CoCu in #156 (+1.5% (0001) biaxial strain, out-of-plane dimension fixed) was studied in WC, where its net moment equals 0.8 μB/atom.

Within LDA, Na2AgMnF6 in Fm-3m is found to have a net moment of 0.4 μB/atom.

Within AM05, BaSrLaRuO6 in R3 is found to have a net moment of 0.3 μB/atom.

murdochite-type Ni₆MnO₈ was studied in PBEsol (remark: not the ground state), where its net moment equals 0.8 μB/atom.

KVO₂ in #123 was studied in PBEsol, where its net moment equals 0.5 μB/atom.

Experiment gives unstrained MnPtSn (C1b, F-43m) a saturation moment per atom of 1.14 μB. half-Heusler MnPtSn in F-43m (-2% biaxial strain in the (111) plane) was studied in PBEsol, where its net moment equals 1.2 μB/atom.

Within PBE, Cs₂AgCrCl₆ in #164 (+2% strain along [11-20], no Poisson relaxation) is found to have a net moment of 0.3 μB/atom.

NiAg in P4/mmm was studied in TPSS, where its net moment equals 0.2 μB/atom.

NbCoCu in #74 was studied in LDA, where its net moment equals 0.0 μB/atom.

Pt₄Co₂Ge₃ in #38 was studied in PBE, where its net moment equals 0.2 μB/atom.

SrMn₂BiO₆ in #107 (in the ferromagnetic phase) was studied in LDA, where its net moment equals 0.7 μB/atom.

Within PBEsol, Co₃Pd₃In₂Sn₂ in #25 (with the lattice vectors of Co₃Pd₃In₂Bi₂) is found to have a net moment of 0.3 μB/atom.